With r²SCAN shifted to the HSE06 gap, we obtain for KCmMo2O8 [I-4] an ordinary index n_o at 589 nm (E ⊥ c) of 2.13 and a refractive index along the c axis at 589 nm of 2.07. Calculations on PdPt₈Cu₂ [C2/m] with r²SCAN yield a R at λ = 450 nm of 69 %, a R at λ = 550 nm of 73 %, a R at λ = 633 nm of 76 % and a R at λ = 650 nm of 76 %.